Computed values

## monoclinic NiRuSi2 (001) surface (space group P2_1, no. 4), slab thickness = 4.6 Å
PET-OMat-S (machine-learned potential) results
surface energy: 1.80 J/m2

## tetragonal ZrZn4P2As2 (space group P4/mmm, no. 123)
SevenNet-0 (machine-learned potential) results
shear modulus (Hill average): 20.52 GPa
Young's modulus (Hill average): 56.40 GPa
elastic constant C11: 116.8 GPa
elastic constant C12: 47.83 GPa
elastic constant C13: 53.65 GPa
elastic constant C33: 132.9 GPa

## trigonal ordered InSe0.5S0.5 (space group P3m1, no. 156), 2D sheet, 1-layer-thick film
DFT (LDA) results
remark: doubtful
ionization energy: 6.30 eV

## MoSi2-type AlAu2 (001) surface, slab thickness = 17.4 Å
DFT-PBEsol results
work function: 4.96 eV

## trigonal Pd12Th3Hf (space group P-3m1, no. 164)
MACE-MPA-0 (machine-learned potential) results
volume: 18.1 Å³/atom

## trigonal Ge3Si2C3 (space group P3m1, no. 156)
SevenNet-l3i5 (machine-learned potential) results
formation energy: 0.36 eV/atom

## trigonal W3TaS6Te2 (space group P3m1, no. 156)
DFT-r2SCAN results
remark: doubtful
density of states within about 0.4 eV of the Fermi level: 0.255 states/eV per atom

## trigonal Hf2Si3C5 (space group P3m1, no. 156), neutral Si vacancy defect (site 3 of 3), 30-atom supercell, referenced to the pure elements
SevenNet-0 (machine-learned potential) results
formation energy: 8.40 eV

## monoclinic AgSc2NaO4 (010) surface (space group C2/m, no. 12), slab thickness = 8.0 Å
DFT (LDA) results
electron affinity: 2.56 eV

## ZrHf2S2Se4, Sc incorporated on the Hf sublattice (next to 1 S and 5 Se) in a sheet, 1 out of 6
PET-OMat-S+D3(BJ) (machine-learned potential) results
substitution energy: 0.02 eV

## monoclinic SnPb4Se5 (space group C2/m, no. 12), neutral antisite Sn on the Se sublattice (site 2 of 3), 30-atom supercell
DFT-PBEsol results
theoretical gap between filled and empty levels: 0.000 eV

## tetragonal CdPt6Li (space group P4/mmm, no. 123), Ni incorporated on the Cd sublattice, 1 out of 4
DFT-PBEsol results
lattice constant a: 3.882 Å
lattice constant c: 7.782 Å
mean distance from the doped site to its 12 nearest neighbours: 2.727 Å
change in volume per atom: -1.534 %

## OsRuAs4 (space group P2/m), neutral As vacancy (next to 1 As, 1 Os and 2 Ru), 24-atom cell, from the pure elements
DFT-PBEsol results
remark: doubtful: it includes the strain energy of another functional's geometry
formation energy: 3.77 eV

## monoclinic MnCdCl4 (space group P2/m, no. 10), 2D sheet, 1-layer-thick film
DFT (LDA) results
remark: doubtful: it includes the strain energy of another functional's geometry
formation energy: -1.08 eV/atom

## cubic BiPtGd (space group F-43m, no. 216), Sb incorporated on the Bi sublattice, 1 out of 8
DFT-PBE results
lattice constant a: 6.773 Å
mean distance from the doped site to its 4 nearest neighbours: 2.870 Å
change in volume per atom: -0.690 %

## trigonal Ca2NCl (11-20) surface (space group P-3m1, no. 164), slab thickness = 5.4 Å
DFT-PBE results
mean distance to the nearest neighbour: 2.386 Å
distance between the film's outermost nuclei: 3.823 Å
shortest distance between two atoms: 2.162 Å

## trigonal MoNbSe4 (space group P-3m1, no. 164), Ta incorporated on the Nb sublattice, 25% Ta doping
PBE+D3(BJ) results
density of states within about 0.4 eV of the Fermi level: 0.375 states/eV per atom

## hexagonal Sn2Mn3Ta3 (space group P-6m2, no. 187)
LAK results
net magnetic moment: 1.16 μB/atom

## hexagonal ordered Ge1.5Si1.5N4 (space group P-6, no. 174), Al incorporated on the Ge sublattice, 8.33% Al doping
DFT-PBEsol results
remark: doubtful: the moment doesn't fit the electron count, so bands are partly filled on this k-mesh
net spin moment of the cell: 0.561 μB
largest spin moment on one atom: 0.147 μB

## tetragonal Al2CuNi (110) surface (space group P4/mmm, no. 123), slab thickness = 4.1 Å
DFT (LDA) results
surface energy: 1.64 J/m2

## rhombohedral GeSiCSn (space group R3m, no. 160)
DFT-PBE results
density of states within about 0.4 eV of the Fermi level: 0.219 states/eV per atom

## Pt3PdGe2Si2 (space group Pm), neutral Ge-on-Pd antisite, 32-atom cell, from the pure elements
optB88-vdW results
remark: doubtful: it includes the strain energy of another functional's geometry
formation energy: 2.95 eV

## zinc-blende HgSe (110) surface, slab thickness = 4.3 Å
DFT-r2SCAN results
electron affinity: 4.18 eV

## orthorhombic Co3Mn (110) surface (space group Pmmm, no. 47), slab thickness = 6.1 Å
vdW-DF results
net magnetic moment: 2.06 μB/atom